DFT results

Compound	Symmetry	Case	Method	Remark	Result
Mn2Zr2CGe2	I4/mmm	-	PBEsol	-	formation energy per atom -0.66 eV/atom
Zr₄NS	-	film with its surfaces parallel to the (110) planes, ~8 Å thick ({100} of the parent tetragonal lattice), outermost S replaced by Se	HSE06	-	calculated band gap 0.00 eV
M'-LuTaO₄	-	-	HSE06	-	calculated width of the largest electronic gap close to EF 5.678 eV; calculated E_LUMO − E_HOMO 5.678 eV
HfSe₂	-	two-dimensional crystal	HSE06	-	electron affinity 4.76 eV
KNaPdSe2	Cmc21	(110) surface, 14.3 Å film	WC	doubtful: it includes the strain energy of another functional's geometry	specific surface energy 0.86 J/m2
KMnVF6	P312	(11-20) surface, 10.9 Å film	r2SCAN+rVV10	-	largest on-site spin moment 4.398 Bohr magnetons
W₂GaSi₃	P4mm	neutral W-site vacancy (V_W) (next to 4 Ga and 6 Si), calculated in a cell of 24 atoms	LDA	-	D(E) averaged from about 0.4 eV below to about 0.4 eV above EF 0.406 states/eV per atom
Ca₂Pd₆Si(0001)	R-3m	15.1 Å thin film	PBEsol	-	work function Φ 4.56 eV
Be₄Zn₃CdS₂Te₆	Fmm2	-	HSE06	-	mixing enthalpy with respect to Pmm2 Be₂Cd₂STe₃ and Pmm2 Be₂Zn₂STe₃ 5.346 meV atom⁻¹
Sr₂Ni₂Sn₂N	C2/m	-	PBEsol	-	compression modulus 57 GPa
La₈As₄PSe₃	R-3m	Sr dopant on a La site (Sr_La) (next to 3 As and 3 Se), 1/16 substitution	PBEsol	-	D(E) averaged from about 0.4 eV below to about 0.4 eV above EF 0.321 states/eV per atom
9R-BaGeO₃	-	-	SevenNet-0 (machine-learned potential)	-	compression modulus 103 GPa